Relaxed structures from a DFT study of an adlayer of SiF on Ir(100)

They can include metastable forms and reference structures, such as a clean host or a free molecule. Learned potentials proposed many of the starting structures, and made any amorphous part.

A slab (F9Ir80Si9), relaxed in rev-vdW-DF2 with the first 48 atoms held:
98
Lattice="10.9144 0 0 0 10.9144 0 0 0 25" pbc="T T F"
Ir 0 0 6
Ir 2.729 0 6
Ir 5.457 0 6
Ir 8.186 0 6
Ir 0 2.729 6
Ir 2.729 2.729 6
Ir 5.457 2.729 6
Ir 8.186 2.729 6
Ir 0 5.457 6
Ir 2.729 5.457 6
Ir 5.457 5.457 6
Ir 8.186 5.457 6
Ir 0 8.186 6
Ir 2.729 8.186 6
Ir 5.457 8.186 6
Ir 8.186 8.186 6
Ir 1.364 1.364 7.929
Ir 4.093 1.364 7.929
Ir 6.822 1.364 7.929
Ir 9.55 1.364 7.929
Ir 1.364 4.093 7.929
Ir 4.093 4.093 7.929
Ir 6.822 4.093 7.929
Ir 9.55 4.093 7.929
Ir 1.364 6.822 7.929
Ir 4.093 6.822 7.929
Ir 6.822 6.822 7.929
Ir 9.55 6.822 7.929
Ir 1.364 9.55 7.929
Ir 4.093 9.55 7.929
Ir 6.822 9.55 7.929
Ir 9.55 9.55 7.929
Ir 0 0 9.859
Ir 2.729 0 9.859
Ir 5.457 0 9.859
Ir 8.186 0 9.859
Ir 0 2.729 9.859
Ir 2.729 2.729 9.859
Ir 5.457 2.729 9.859
Ir 8.186 2.729 9.859
Ir 0 5.457 9.859
Ir 2.729 5.457 9.859
Ir 5.457 5.457 9.859
Ir 8.186 5.457 9.859
Ir 0 8.186 9.859
Ir 2.729 8.186 9.859
Ir 5.457 8.186 9.859
Ir 8.186 8.186 9.859
Ir 1.379 1.368 11.777
Ir 4.089 1.372 11.809
Ir 6.816 1.359 11.794
Ir 9.558 1.372 11.8
Ir 1.365 4.087 11.812
Ir 4.092 4.084 11.778
Ir 6.829 4.101 11.8
Ir 9.54 4.083 11.769
Ir 1.359 6.816 11.75
Ir 4.094 6.825 11.807
Ir 6.825 6.836 11.777
Ir 9.544 6.822 11.812
Ir 6.83 9.546 11.809
Ir 9.541 9.549 11.778
Ir 1.368 9.551 11.807
Ir 4.097 9.554 11.793
Ir 0.005 0.002 13.686
Ir 8.214 0.032 13.722
Ir 8.174 2.717 13.655
Ir 10.898 2.736 13.704
Ir 5.489 2.757 13.722
Ir 8.193 5.441 13.704
Ir 10.907 5.449 13.701
Ir 2.714 5.465 13.693
Ir 5.46 5.462 13.686
Ir 0.007 8.171 13.693
Ir 2.702 8.159 13.683
Ir 5.467 0.01 13.795
Ir 2.716 0.002 13.861
Ir 2.714 2.752 13.879
Ir 5.459 8.173 13.861
Ir 8.209 8.171 13.878
Si 9.536 4.079 15.149
Si 1.341 6.798 15.15
Si 1.213 1.375 15.202
Si 4.213 1.408 15.197
Si 4.1 4.257 15.178
Si 6.833 6.67 15.202
Si 3.922 9.379 15.216
Si 9.714 9.558 15.178
Si 6.865 9.671 15.197
F 9.535 4.077 16.744
F 1.36 6.817 16.745
F 1.15 1.356 16.795
F 4.227 1.39 16.791
F 4.141 4.316 16.771
F 6.813 6.608 16.795
F 3.926 9.384 16.808
F 9.774 9.598 16.771
F 6.847 9.685 16.791

A slab (F9Ir80Si9), relaxed in rev-vdW-DF2 with the first 48 atoms held:
98
Lattice="10.9144 0 0 0 10.9144 0 0 0 25" pbc="T T F"
Ir 0 0 6
Ir 2.729 0 6
Ir 5.457 0 6
Ir 8.186 0 6
Ir 0 2.729 6
Ir 2.729 2.729 6
Ir 5.457 2.729 6
Ir 8.186 2.729 6
Ir 0 5.457 6
Ir 2.729 5.457 6
Ir 5.457 5.457 6
Ir 8.186 5.457 6
Ir 0 8.186 6
Ir 2.729 8.186 6
Ir 5.457 8.186 6
Ir 8.186 8.186 6
Ir 1.364 1.364 7.929
Ir 4.093 1.364 7.929
Ir 6.822 1.364 7.929
Ir 9.55 1.364 7.929
Ir 1.364 4.093 7.929
Ir 4.093 4.093 7.929
Ir 6.822 4.093 7.929
Ir 9.55 4.093 7.929
Ir 1.364 6.822 7.929
Ir 4.093 6.822 7.929
Ir 6.822 6.822 7.929
Ir 9.55 6.822 7.929
Ir 1.364 9.55 7.929
Ir 4.093 9.55 7.929
Ir 6.822 9.55 7.929
Ir 9.55 9.55 7.929
Ir 0 0 9.859
Ir 2.729 0 9.859
Ir 5.457 0 9.859
Ir 8.186 0 9.859
Ir 0 2.729 9.859
Ir 2.729 2.729 9.859
Ir 5.457 2.729 9.859
Ir 8.186 2.729 9.859
Ir 0 5.457 9.859
Ir 2.729 5.457 9.859
Ir 5.457 5.457 9.859
Ir 8.186 5.457 9.859
Ir 0 8.186 9.859
Ir 2.729 8.186 9.859
Ir 5.457 8.186 9.859
Ir 8.186 8.186 9.859
Ir 9.55 4.093 11.744
Ir 1.367 1.353 11.782
Ir 4.093 1.351 11.819
Ir 6.819 1.354 11.782
Ir 9.55 1.374 11.781
Ir 1.371 4.093 11.808
Ir 4.093 4.093 11.755
Ir 6.815 4.093 11.808
Ir 1.367 6.833 11.782
Ir 4.093 6.835 11.819
Ir 6.819 6.832 11.782
Ir 9.55 6.812 11.781
Ir 1.367 9.55 11.828
Ir 4.093 9.55 11.8
Ir 6.818 9.55 11.828
Ir 9.55 9.55 11.787
Ir 8.222 0.028 13.719
Ir 10.878 0.028 13.719
Ir 2.738 2.737 13.7
Ir 5.447 2.737 13.701
Ir 8.2 2.739 13.687
Ir 10.901 2.739 13.686
Ir 2.738 5.449 13.7
Ir 5.447 5.449 13.701
Ir 8.2 5.447 13.687
Ir 10.901 5.447 13.686
Ir 8.222 8.158 13.719
Ir 10.878 8.158 13.719
Ir 2.72 0.023 13.87
Ir 5.466 0.022 13.87
Ir 2.72 8.163 13.871
Ir 5.466 8.164 13.87
Si 9.551 4.093 15.148
Si 1.337 1.532 15.179
Si 6.849 1.531 15.179
Si 4.092 4.093 15.156
Si 1.337 6.653 15.179
Si 6.849 6.654 15.179
Si 1.17 9.55 15.176
Si 7.016 9.55 15.176
Si 4.093 9.55 15.254
F 9.555 4.092 16.742
F 1.299 1.576 16.772
F 6.885 1.573 16.772
F 4.089 4.092 16.751
F 1.299 6.609 16.772
F 6.885 6.612 16.772
F 1.151 9.55 16.77
F 4.094 9.551 16.848
F 7.034 9.55 16.77

A slab (F10Ir80Si10), relaxed in rev-vdW-DF2 with the first 48 atoms held:
100
Lattice="10.9144 0 0 0 10.9144 0 0 0 25" pbc="T T F"
Ir 0 0 6
Ir 2.729 0 6
Ir 5.457 0 6
Ir 8.186 0 6
Ir 0 2.729 6
Ir 2.729 2.729 6
Ir 5.457 2.729 6
Ir 8.186 2.729 6
Ir 0 5.457 6
Ir 2.729 5.457 6
Ir 5.457 5.457 6
Ir 8.186 5.457 6
Ir 0 8.186 6
Ir 2.729 8.186 6
Ir 5.457 8.186 6
Ir 8.186 8.186 6
Ir 1.364 1.364 7.929
Ir 4.093 1.364 7.929
Ir 6.822 1.364 7.929
Ir 9.55 1.364 7.929
Ir 1.364 4.093 7.929
Ir 4.093 4.093 7.929
Ir 6.822 4.093 7.929
Ir 9.55 4.093 7.929
Ir 1.364 6.822 7.929
Ir 4.093 6.822 7.929
Ir 6.822 6.822 7.929
Ir 9.55 6.822 7.929
Ir 1.364 9.55 7.929
Ir 4.093 9.55 7.929
Ir 6.822 9.55 7.929
Ir 9.55 9.55 7.929
Ir 0 0 9.859
Ir 2.729 0 9.859
Ir 5.457 0 9.859
Ir 8.186 0 9.859
Ir 0 2.729 9.859
Ir 2.729 2.729 9.859
Ir 5.457 2.729 9.859
Ir 8.186 2.729 9.859
Ir 0 5.457 9.859
Ir 2.729 5.457 9.859
Ir 5.457 5.457 9.859
Ir 8.186 5.457 9.859
Ir 0 8.186 9.859
Ir 2.729 8.186 9.859
Ir 5.457 8.186 9.859
Ir 8.186 8.186 9.859
Ir 1.374 1.364 11.768
Ir 4.093 1.364 11.819
Ir 6.811 1.364 11.768
Ir 9.55 1.364 11.803
Ir 1.364 4.093 11.798
Ir 4.093 4.083 11.768
Ir 6.821 4.093 11.798
Ir 9.55 4.103 11.768
Ir 1.354 6.822 11.768
Ir 4.093 6.822 11.803
Ir 6.832 6.822 11.768
Ir 9.55 6.822 11.819
Ir 9.55 9.54 11.768
Ir 1.364 9.55 11.798
Ir 4.093 9.56 11.768
Ir 6.821 9.55 11.798
Ir 8.185 -0.001 13.679
Ir 0.001 2.73 13.679
Ir 8.185 2.73 13.679
Ir 2.727 5.456 13.679
Ir 5.458 5.456 13.679
Ir 2.728 8.187 13.679
Ir 5.458 8.187 13.679
Ir 0.001 10.913 13.679
Ir 2.704 2.753 13.845
Ir 5.481 2.753 13.846
Ir 0.024 5.433 13.845
Ir 8.161 5.433 13.846
Ir 0.025 8.21 13.846
Ir 8.161 8.21 13.846
Ir 2.704 10.89 13.845
Ir 5.482 10.89 13.847
Si 1.202 1.364 15.185
Si 4.093 1.365 15.186
Si 6.983 1.364 15.186
Si 9.55 3.93 15.185
Si 4.093 4.255 15.185
Si 1.527 6.822 15.185
Si 6.66 6.822 15.185
Si 9.55 6.821 15.186
Si 4.093 9.389 15.185
Si 9.55 9.712 15.185
F 1.127 1.363 16.777
F 4.092 1.365 16.78
F 7.06 1.364 16.777
F 9.549 3.854 16.777
F 4.093 4.331 16.777
F 1.603 6.823 16.777
F 6.583 6.822 16.777
F 9.55 6.822 16.78
F 4.093 9.312 16.777
F 9.549 9.789 16.777

A slab (F10Ir80Si10), relaxed in rev-vdW-DF2 with the first 48 atoms held:
100
Lattice="10.9144 0 0 0 10.9144 0 0 0 25" pbc="T T F"
Ir 0 0 6
Ir 2.729 0 6
Ir 5.457 0 6
Ir 8.186 0 6
Ir 0 2.729 6
Ir 2.729 2.729 6
Ir 5.457 2.729 6
Ir 8.186 2.729 6
Ir 0 5.457 6
Ir 2.729 5.457 6
Ir 5.457 5.457 6
Ir 8.186 5.457 6
Ir 0 8.186 6
Ir 2.729 8.186 6
Ir 5.457 8.186 6
Ir 8.186 8.186 6
Ir 1.364 1.364 7.929
Ir 4.093 1.364 7.929
Ir 6.822 1.364 7.929
Ir 9.55 1.364 7.929
Ir 1.364 4.093 7.929
Ir 4.093 4.093 7.929
Ir 6.822 4.093 7.929
Ir 9.55 4.093 7.929
Ir 1.364 6.822 7.929
Ir 4.093 6.822 7.929
Ir 6.822 6.822 7.929
Ir 9.55 6.822 7.929
Ir 1.364 9.55 7.929
Ir 4.093 9.55 7.929
Ir 6.822 9.55 7.929
Ir 9.55 9.55 7.929
Ir 0 0 9.859
Ir 2.729 0 9.859
Ir 5.457 0 9.859
Ir 8.186 0 9.859
Ir 0 2.729 9.859
Ir 2.729 2.729 9.859
Ir 5.457 2.729 9.859
Ir 8.186 2.729 9.859
Ir 0 5.457 9.859
Ir 2.729 5.457 9.859
Ir 5.457 5.457 9.859
Ir 8.186 5.457 9.859
Ir 0 8.186 9.859
Ir 2.729 8.186 9.859
Ir 5.457 8.186 9.859
Ir 8.186 8.186 9.859
Ir 6.819 1.366 11.743
Ir 4.095 4.091 11.743
Ir 1.366 1.351 11.773
Ir 4.09 1.361 11.801
Ir 9.553 1.362 11.802
Ir 1.362 4.095 11.802
Ir 6.825 4.096 11.801
Ir 9.549 4.106 11.773
Ir 1.358 6.828 11.794
Ir 4.09 6.824 11.802
Ir 6.835 6.82 11.773
Ir 9.553 6.824 11.817
Ir 1.362 9.548 11.817
Ir 6.824 9.547 11.802
Ir 9.556 9.544 11.794
Ir 4.08 9.552 11.773
Ir 5.469 0.015 13.684
Ir 8.162 0.024 13.679
Ir 0 2.729 13.678
Ir 2.744 2.74 13.684
Ir 5.457 2.729 13.687
Ir 8.171 2.717 13.684
Ir 2.753 5.433 13.679
Ir 5.446 5.442 13.684
Ir 5.457 8.186 13.678
Ir 10.906 0.03 13.847
Ir 0.008 5.427 13.847
Ir 2.759 8.178 13.847
Ir 8.156 8.194 13.847
Ir 2.764 0.036 13.865
Ir 8.15 5.421 13.865
Ir 0 8.186 13.983
Si 6.802 1.384 15.143
Si 4.113 4.073 15.143
Si 1.38 1.555 15.19
Si 9.534 3.903 15.19
Si 1.543 6.643 15.23
Si 6.631 6.806 15.19
Si 9.506 6.777 15.233
Si 1.409 9.594 15.233
Si 4.283 9.566 15.19
Si 9.372 9.728 15.229
F 6.816 1.37 16.738
F 4.099 4.087 16.738
F 1.364 1.629 16.783
F 9.55 3.828 16.783
F 1.573 6.614 16.822
F 6.557 6.822 16.783
F 9.502 6.774 16.827
F 4.357 9.55 16.783
F 1.412 9.598 16.827
F 9.342 9.758 16.822

A slab (F10Ir80Si10), relaxed in rev-vdW-DF2 with the first 48 atoms held:
100
Lattice="10.9144 0 0 0 10.9144 0 0 0 25" pbc="T T F"
Ir 0 0 6
Ir 2.729 0 6
Ir 5.457 0 6
Ir 8.186 0 6
Ir 0 2.729 6
Ir 2.729 2.729 6
Ir 5.457 2.729 6
Ir 8.186 2.729 6
Ir 0 5.457 6
Ir 2.729 5.457 6
Ir 5.457 5.457 6
Ir 8.186 5.457 6
Ir 0 8.186 6
Ir 2.729 8.186 6
Ir 5.457 8.186 6
Ir 8.186 8.186 6
Ir 1.364 1.364 7.929
Ir 4.093 1.364 7.929
Ir 6.822 1.364 7.929
Ir 9.55 1.364 7.929
Ir 1.364 4.093 7.929
Ir 4.093 4.093 7.929
Ir 6.822 4.093 7.929
Ir 9.55 4.093 7.929
Ir 1.364 6.822 7.929
Ir 4.093 6.822 7.929
Ir 6.822 6.822 7.929
Ir 9.55 6.822 7.929
Ir 1.364 9.55 7.929
Ir 4.093 9.55 7.929
Ir 6.822 9.55 7.929
Ir 9.55 9.55 7.929
Ir 0 0 9.859
Ir 2.729 0 9.859
Ir 5.457 0 9.859
Ir 8.186 0 9.859
Ir 0 2.729 9.859
Ir 2.729 2.729 9.859
Ir 5.457 2.729 9.859
Ir 8.186 2.729 9.859
Ir 0 5.457 9.859
Ir 2.729 5.457 9.859
Ir 5.457 5.457 9.859
Ir 8.186 5.457 9.859
Ir 0 8.186 9.859
Ir 2.729 8.186 9.859
Ir 5.457 8.186 9.859
Ir 8.186 8.186 9.859
Ir 9.55 4.094 11.743
Ir 9.55 9.551 11.743
Ir 1.371 1.365 11.769
Ir 4.093 1.364 11.817
Ir 6.815 1.365 11.769
Ir 9.55 1.365 11.802
Ir 1.371 4.093 11.801
Ir 4.093 4.093 11.784
Ir 6.815 4.093 11.801
Ir 1.371 6.822 11.77
Ir 4.093 6.821 11.816
Ir 6.815 6.822 11.769
Ir 9.55 6.822 11.802
Ir 1.372 9.55 11.801
Ir 4.093 9.55 11.783
Ir 6.814 9.551 11.801
Ir 8.199 2.741 13.685
Ir 10.901 2.741 13.685
Ir 8.199 5.447 13.686
Ir 10.901 5.447 13.685
Ir 8.199 8.198 13.685
Ir 10.901 8.198 13.685
Ir 8.199 10.904 13.685
Ir 10.901 10.904 13.685
Ir 2.685 2.739 13.836
Ir 5.501 2.739 13.835
Ir 2.684 5.446 13.838
Ir 5.502 5.447 13.836
Ir 2.684 8.197 13.837
Ir 5.501 8.196 13.834
Ir 2.684 10.903 13.838
Ir 5.502 10.903 13.838
Si 9.55 4.094 15.144
Si 9.55 9.551 15.144
Si 1.163 1.366 15.189
Si 4.094 1.364 15.169
Si 7.022 1.367 15.189
Si 4.094 4.092 15.216
Si 1.163 6.824 15.189
Si 4.093 6.822 15.168
Si 7.022 6.824 15.189
Si 4.094 9.549 15.216
F 9.55 4.096 16.738
F 9.55 9.553 16.738
F 1.117 1.369 16.782
F 4.095 1.366 16.763
F 7.066 1.372 16.782
F 4.101 4.09 16.81
F 1.118 6.826 16.782
F 4.096 6.82 16.762
F 7.064 6.829 16.782
F 4.101 9.547 16.81

A slab (F10Ir80Si10), relaxed in rev-vdW-DF2 with the first 48 atoms held:
100
Lattice="10.9144 0 0 0 10.9144 0 0 0 25" pbc="T T F"
Ir 0 0 6
Ir 2.729 0 6
Ir 5.457 0 6
Ir 8.186 0 6
Ir 0 2.729 6
Ir 2.729 2.729 6
Ir 5.457 2.729 6
Ir 8.186 2.729 6
Ir 0 5.457 6
Ir 2.729 5.457 6
Ir 5.457 5.457 6
Ir 8.186 5.457 6
Ir 0 8.186 6
Ir 2.729 8.186 6
Ir 5.457 8.186 6
Ir 8.186 8.186 6
Ir 1.364 1.364 7.929
Ir 4.093 1.364 7.929
Ir 6.822 1.364 7.929
Ir 9.55 1.364 7.929
Ir 1.364 4.093 7.929
Ir 4.093 4.093 7.929
Ir 6.822 4.093 7.929
Ir 9.55 4.093 7.929
Ir 1.364 6.822 7.929
Ir 4.093 6.822 7.929
Ir 6.822 6.822 7.929
Ir 9.55 6.822 7.929
Ir 1.364 9.55 7.929
Ir 4.093 9.55 7.929
Ir 6.822 9.55 7.929
Ir 9.55 9.55 7.929
Ir 0 0 9.859
Ir 2.729 0 9.859
Ir 5.457 0 9.859
Ir 8.186 0 9.859
Ir 0 2.729 9.859
Ir 2.729 2.729 9.859
Ir 5.457 2.729 9.859
Ir 8.186 2.729 9.859
Ir 0 5.457 9.859
Ir 2.729 5.457 9.859
Ir 5.457 5.457 9.859
Ir 8.186 5.457 9.859
Ir 0 8.186 9.859
Ir 2.729 8.186 9.859
Ir 5.457 8.186 9.859
Ir 8.186 8.186 9.859
Ir 4.093 4.084 11.736
Ir 4.093 1.347 11.809
Ir 1.366 1.352 11.772
Ir 6.82 1.352 11.772
Ir 9.55 1.377 11.778
Ir 1.363 4.095 11.797
Ir 6.822 4.095 11.797
Ir 9.55 4.112 11.765
Ir 1.361 6.825 11.784
Ir 4.093 6.831 11.805
Ir 6.825 6.825 11.784
Ir 9.55 6.815 11.787
Ir 9.55 9.547 11.795
Ir 1.371 9.557 11.807
Ir 4.093 9.551 11.79
Ir 6.814 9.557 11.807
Ir 8.22 0.031 13.712
Ir 10.881 0.031 13.713
Ir 2.737 2.732 13.683
Ir 5.449 2.732 13.683
Ir 8.189 2.731 13.673
Ir 10.911 2.731 13.673
Ir 2.753 5.429 13.67
Ir 5.433 5.429 13.67
Ir 2.729 8.176 13.848
Ir 5.457 8.177 13.847
Ir 8.19 8.182 13.779
Ir 10.911 8.182 13.778
Ir 2.724 0.029 13.87
Ir 5.461 0.029 13.87
Ir 0.009 5.434 13.866
Ir 8.177 5.434 13.865
Si 4.093 4.067 15.139
Si 1.347 1.536 15.173
Si 6.839 1.536 15.174
Si 9.55 3.932 15.194
Si 1.545 6.637 15.216
Si 6.641 6.637 15.216
Si 9.55 6.899 15.206
Si 1.203 9.593 15.186
Si 4.093 9.556 15.246
Si 6.983 9.593 15.186
F 4.093 4.091 16.734
F 1.31 1.591 16.767
F 6.876 1.591 16.767
F 9.551 3.859 16.786
F 1.55 6.651 16.809
F 6.636 6.652 16.808
F 9.55 6.931 16.799
F 4.093 9.534 16.841
F 1.176 9.572 16.78
F 7.009 9.572 16.78

A slab (F12Ir80Si12), relaxed in rev-vdW-DF2 with the first 48 atoms held:
104
Lattice="10.9144 0 0 0 10.9144 0 0 0 25" pbc="T T F"
Ir 0 0 6
Ir 2.729 0 6
Ir 5.457 0 6
Ir 8.186 0 6
Ir 0 2.729 6
Ir 2.729 2.729 6
Ir 5.457 2.729 6
Ir 8.186 2.729 6
Ir 0 5.457 6
Ir 2.729 5.457 6
Ir 5.457 5.457 6
Ir 8.186 5.457 6
Ir 0 8.186 6
Ir 2.729 8.186 6
Ir 5.457 8.186 6
Ir 8.186 8.186 6
Ir 1.364 1.364 7.929
Ir 4.093 1.364 7.929
Ir 6.822 1.364 7.929
Ir 9.55 1.364 7.929
Ir 1.364 4.093 7.929
Ir 4.093 4.093 7.929
Ir 6.822 4.093 7.929
Ir 9.55 4.093 7.929
Ir 1.364 6.822 7.929
Ir 4.093 6.822 7.929
Ir 6.822 6.822 7.929
Ir 9.55 6.822 7.929
Ir 1.364 9.55 7.929
Ir 4.093 9.55 7.929
Ir 6.822 9.55 7.929
Ir 9.55 9.55 7.929
Ir 0 0 9.859
Ir 2.729 0 9.859
Ir 5.457 0 9.859
Ir 8.186 0 9.859
Ir 0 2.729 9.859
Ir 2.729 2.729 9.859
Ir 5.457 2.729 9.859
Ir 8.186 2.729 9.859
Ir 0 5.457 9.859
Ir 2.729 5.457 9.859
Ir 5.457 5.457 9.859
Ir 8.186 5.457 9.859
Ir 0 8.186 9.859
Ir 2.729 8.186 9.859
Ir 5.457 8.186 9.859
Ir 8.186 8.186 9.859
Ir 1.351 1.378 11.767
Ir 4.093 1.364 11.778
Ir 6.835 1.351 11.767
Ir 9.55 1.364 11.789
Ir 1.364 4.093 11.79
Ir 4.08 4.106 11.767
Ir 6.822 4.093 11.778
Ir 9.564 4.08 11.767
Ir 1.378 6.808 11.767
Ir 4.093 6.822 11.79
Ir 6.808 6.835 11.767
Ir 9.55 6.822 11.778
Ir 4.106 9.537 11.767
Ir 6.821 9.55 11.789
Ir 1.364 9.55 11.778
Ir 9.537 9.564 11.767
Ir 2.729 0 13.63
Ir 5.457 2.729 13.63
Ir 8.186 5.457 13.63
Ir 0 8.186 13.63
Ir 5.447 0.011 13.823
Ir 2.739 2.718 13.821
Ir 8.175 2.739 13.823
Ir 5.468 5.447 13.821
Ir 10.904 5.468 13.821
Ir 2.718 8.196 13.821
Ir 8.196 8.175 13.823
Ir 0.011 10.904 13.823
Ir 8.186 0 13.976
Ir 0 2.729 13.978
Ir 2.729 5.457 13.979
Ir 5.457 8.185 13.979
Si 1.539 1.189 15.208
Si 6.647 1.539 15.208
Si 4.268 3.918 15.207
Si 9.375 4.268 15.208
Si 6.997 6.647 15.208
Si 1.189 6.997 15.207
Si 9.725 9.375 15.207
Si 3.918 9.725 15.208
Si 9.55 1.365 15.268
Si 1.365 4.093 15.268
Si 4.093 6.821 15.269
Si 6.822 9.55 15.268
F 1.591 1.138 16.8
F 6.596 1.59 16.8
F 4.32 3.866 16.8
F 9.325 4.319 16.8
F 7.048 6.595 16.8
F 1.137 7.05 16.8
F 9.775 9.325 16.8
F 3.866 9.776 16.8
F 9.55 1.364 16.86
F 1.364 4.093 16.86
F 4.093 6.822 16.861
F 6.822 9.551 16.86

A slab (F12Ir80Si12), relaxed in rev-vdW-DF2 with the first 48 atoms held:
104
Lattice="10.9144 0 0 0 10.9144 0 0 0 25" pbc="T T F"
Ir 0 0 6
Ir 2.729 0 6
Ir 5.457 0 6
Ir 8.186 0 6
Ir 0 2.729 6
Ir 2.729 2.729 6
Ir 5.457 2.729 6
Ir 8.186 2.729 6
Ir 0 5.457 6
Ir 2.729 5.457 6
Ir 5.457 5.457 6
Ir 8.186 5.457 6
Ir 0 8.186 6
Ir 2.729 8.186 6
Ir 5.457 8.186 6
Ir 8.186 8.186 6
Ir 1.364 1.364 7.929
Ir 4.093 1.364 7.929
Ir 6.822 1.364 7.929
Ir 9.55 1.364 7.929
Ir 1.364 4.093 7.929
Ir 4.093 4.093 7.929
Ir 6.822 4.093 7.929
Ir 9.55 4.093 7.929
Ir 1.364 6.822 7.929
Ir 4.093 6.822 7.929
Ir 6.822 6.822 7.929
Ir 9.55 6.822 7.929
Ir 1.364 9.55 7.929
Ir 4.093 9.55 7.929
Ir 6.822 9.55 7.929
Ir 9.55 9.55 7.929
Ir 0 0 9.859
Ir 2.729 0 9.859
Ir 5.457 0 9.859
Ir 8.186 0 9.859
Ir 0 2.729 9.859
Ir 2.729 2.729 9.859
Ir 5.457 2.729 9.859
Ir 8.186 2.729 9.859
Ir 0 5.457 9.859
Ir 2.729 5.457 9.859
Ir 5.457 5.457 9.859
Ir 8.186 5.457 9.859
Ir 0 8.186 9.859
Ir 2.729 8.186 9.859
Ir 5.457 8.186 9.859
Ir 8.186 8.186 9.859
Ir 1.38 1.38 11.76
Ir 4.105 1.361 11.78
Ir 6.818 1.352 11.78
Ir 9.546 1.368 11.783
Ir 1.361 4.105 11.78
Ir 4.089 4.089 11.783
Ir 6.837 4.077 11.76
Ir 9.562 4.096 11.779
Ir 1.352 6.818 11.78
Ir 4.077 6.837 11.76
Ir 6.825 6.825 11.783
Ir 9.553 6.809 11.78
Ir 1.368 9.546 11.783
Ir 9.534 9.534 11.76
Ir 4.096 9.562 11.779
Ir 6.809 9.553 11.78
Ir 0 0 13.618
Ir 5.457 5.457 13.618
Ir 2.718 0.028 13.819
Ir 0.028 2.718 13.819
Ir 2.745 2.745 13.765
Ir 5.485 2.739 13.82
Ir 8.203 2.711 13.764
Ir 8.175 5.429 13.821
Ir 2.739 5.485 13.821
Ir 2.711 8.203 13.763
Ir 5.429 8.175 13.821
Ir 8.168 8.169 13.762
Ir 10.886 8.197 13.822
Ir 8.197 10.886 13.822
Ir 5.457 0 14.037
Ir 0 5.457 14.037
Si 1.187 1.187 15.193
Si 6.993 1.384 15.242
Si 4.074 1.535 15.242
Si 9.53 3.922 15.241
Si 1.535 4.074 15.242
Si 6.643 4.271 15.194
Si 4.272 6.643 15.194
Si 9.379 6.842 15.241
Si 1.384 6.993 15.242
Si 6.842 9.379 15.242
Si 3.922 9.53 15.241
Si 9.73 9.73 15.195
F 1.155 1.155 16.786
F 7.024 1.437 16.835
F 4.02 1.566 16.835
F 9.478 3.89 16.834
F 1.566 4.02 16.835
F 6.612 4.303 16.787
F 4.303 6.612 16.787
F 9.346 6.895 16.834
F 1.437 7.024 16.835
F 6.895 9.347 16.834
F 3.89 9.477 16.834
F 9.761 9.761 16.788

A slab (F12Ir80Si12), relaxed in rev-vdW-DF2 with the first 48 atoms held:
104
Lattice="10.9144 0 0 0 10.9144 0 0 0 25" pbc="T T F"
Ir 0 0 6
Ir 2.729 0 6
Ir 5.457 0 6
Ir 8.186 0 6
Ir 0 2.729 6
Ir 2.729 2.729 6
Ir 5.457 2.729 6
Ir 8.186 2.729 6
Ir 0 5.457 6
Ir 2.729 5.457 6
Ir 5.457 5.457 6
Ir 8.186 5.457 6
Ir 0 8.186 6
Ir 2.729 8.186 6
Ir 5.457 8.186 6
Ir 8.186 8.186 6
Ir 1.364 1.364 7.929
Ir 4.093 1.364 7.929
Ir 6.822 1.364 7.929
Ir 9.55 1.364 7.929
Ir 1.364 4.093 7.929
Ir 4.093 4.093 7.929
Ir 6.822 4.093 7.929
Ir 9.55 4.093 7.929
Ir 1.364 6.822 7.929
Ir 4.093 6.822 7.929
Ir 6.822 6.822 7.929
Ir 9.55 6.822 7.929
Ir 1.364 9.55 7.929
Ir 4.093 9.55 7.929
Ir 6.822 9.55 7.929
Ir 9.55 9.55 7.929
Ir 0 0 9.859
Ir 2.729 0 9.859
Ir 5.457 0 9.859
Ir 8.186 0 9.859
Ir 0 2.729 9.859
Ir 2.729 2.729 9.859
Ir 5.457 2.729 9.859
Ir 8.186 2.729 9.859
Ir 0 5.457 9.859
Ir 2.729 5.457 9.859
Ir 5.457 5.457 9.859
Ir 8.186 5.457 9.859
Ir 0 8.186 9.859
Ir 2.729 8.186 9.859
Ir 5.457 8.186 9.859
Ir 8.186 8.186 9.859
Ir 4.093 1.341 11.746
Ir 9.55 1.388 11.746
Ir 1.364 1.364 11.776
Ir 6.822 1.364 11.776
Ir 1.35 4.101 11.769
Ir 4.093 4.101 11.781
Ir 6.836 4.101 11.769
Ir 9.55 4.102 11.796
Ir 1.364 6.822 11.79
Ir 4.093 6.826 11.783
Ir 6.822 6.822 11.79
Ir 9.55 6.817 11.783
Ir 1.378 9.542 11.769
Ir 4.093 9.541 11.796
Ir 6.808 9.542 11.769
Ir 9.55 9.542 11.781
Ir 8.197 0.011 13.64
Ir 10.904 0.011 13.64
Ir 2.739 2.717 13.64
Ir 5.447 2.717 13.64
Ir 2.715 0.038 13.845
Ir 5.471 0.038 13.844
Ir 0.014 2.69 13.844
Ir 8.172 2.69 13.844
Ir 2.724 5.426 13.804
Ir 5.462 5.426 13.803
Ir 0.005 8.216 13.803
Ir 8.181 8.216 13.803
Ir 0 5.431 13.969
Ir 8.186 5.43 13.97
Ir 2.729 8.212 13.969
Ir 5.457 8.212 13.97
Si 9.55 1.177 15.17
Si 4.093 1.551 15.17
Si 1.542 3.887 15.217
Si 6.644 3.887 15.217
Si 4.093 6.65 15.242
Si 1.365 6.821 15.239
Si 6.822 6.822 15.24
Si 9.55 6.994 15.242
Si 1.186 9.755 15.217
Si 7 9.756 15.217
Si 9.55 3.994 15.264
Si 4.093 9.649 15.264
F 9.55 1.063 16.762
F 4.093 1.667 16.762
F 1.608 3.881 16.809
F 6.578 3.88 16.809
F 4.093 6.623 16.835
F 1.365 6.821 16.832
F 6.822 6.821 16.832
F 9.55 7.021 16.835
F 1.12 9.762 16.809
F 7.067 9.762 16.809
F 9.551 3.997 16.857
F 4.093 9.646 16.857
